[DFT (PBEsol)] monoclinic Ag4SiGeS6 (space group Cm, No. 8): E_f = -0.31 eV/atom
[DFT (r2SCAN)] LaYAuSi3 (space group Fmmm), Zn substituting for Au, 1 in 4: DOS near EF (about ±0.4 eV) = 0.330 states/eV per atom
[DFT (r2SCAN)] tetragonal MgIn5Se8 (magnesium indium selenide) (space group I-4m2, No. 119), neutral Se monovacancy (next to 3 In and 1 Mg), 28-atom supercell: mean radial displacement of the defect's first coordination shell (positive outward) = -0.110 Å, largest displacement magnitude among host-lattice atoms = 0.599 Å
[DFT (PBEsol)] monoclinic ordered Ge0.8Si0.2(100) slab (space group C2/m, No. 12), 5.7 Å film with H-terminated surfaces: IP = 4.93 eV
[r2SCAN+D4] orthorhombic Ca2MgO3 (calcium magnesium oxide) (space group Immm, No. 71), (001) surface, 14.6 Å thick film: computed min. direct gap = 2.473 eV
[hybrid DFT (HSE06)] RhPt5 (space group Cmmm) (remark: doubtful: it includes the strain energy of another functional's geometry): E_f = 0.00 eV/atom
[DFT (PBEsol)] trigonal intermetallic La3NiAl5 (space group P31m, No. 157), Al-site Ge (9-fold site), 1 of 15 replaced: DOS near EF (about ±0.4 eV) = 0.667 states/eV per atom
[DFT (PBEsol)] orthorhombic intermetallic BaSnBi2 (space group Cmcm, No. 63): B0 = 39 GPa
[r2SCAN+rVV10] tetragonal LaCrFeP2 (lanthanum chromium iron phosphide) (space group I-4m2, No. 119), Fe-site Ni, 1 of 5 replaced: DOS near EF (about ±0.4 eV) = 0.491 states/eV per atom, spin polarization P close to the Fermi level = -7.02 %, net spin magnetization integrated over the cell = 16.96 μB, maximum site-projected spin moment = 2.009 μB
[hybrid DFT (HSE06)] K3OBr (space group P4/mbm), (100) surface, 10.9 Å film: IP = 2.29 eV
[DFT (r2SCAN)] tetragonal intermetallic TiW2(001) slab (space group I4/mmm, No. 139), 19.0 Å thick film: mean NN distance = 2.668 Å, separation of the film's two opposite outermost atomic planes = 16.92 Å, minimum distance between any two atoms = 2.606 Å
[MACE-MPA-0 (machine-learned potential)] rhombohedral intermetallic HfZrIr3W (space group R3m, No. 160): Debye temperature from elastic constants = 318.6 K
[hybrid DFT (HSE06)] AgBS2, thin film exposing the (100) face, roughly 13 angstroms thick, using the ordered phase's crystallographic axes, outermost sulfur atoms replaced by tellurium: E_vac − E_CBM = 3.85 eV
[rVV10] monoclinic HfSSe (space group C2/m, No. 12), two-dimensional (2D) nanosheet, 5 layers thick: E_vac − E_CBM = 5.28 eV
[HISS] trigonal ZrHfCS (space group P-3m1, No. 164), neutral S monovacancy, 32-atom supercell: DOS near EF (about ±0.4 eV) = 0.207 states/eV per atom
[PET-OMat-S (machine-learned potential)] hexagonal Pt2Te (platinum telluride) (space group P6_3/mmc, No. 194): E_f = -0.17 eV/atom